DFT results

[HSE06@PBE] Ga2InP3 (010) surface (#44), thickness t = 11.8 Å: ionization energy = 5.70 eV
[PBEsol] CuPt-type In0.5Al0.5P (11-20) surface, thickness t = 8.0 Å: ionization energy = 5.55 eV
[HSE06] BiSnSbTe4 (#160), nanosheet, number of layers: 2 (remark: doubtful): ionization energy = 5.04 eV
[LDA] diamond cubic Si (111) surface, 9.4 Å layer with hydrogen surface passivation: ionization energy = 4.91 eV
[HSE06@PBE] Ga2AlSb3 (Imm2), (100) surface, 4.4 Å film: ionization energy = 5.25 eV
[PBE] Zr2Hf4Se7S5, nanosheet: ionization energy = 5.76 eV
[HSE06@PBE] GaS (#186), nanosheet, number of layers: 3: ionization energy = 6.26 eV; vs experiment: GaS (P63/mmc): ionisation energy = 6.5 eV
[LDA] PbSe (Cmcm), sheet, 4 layers: ionization energy = 4.72 eV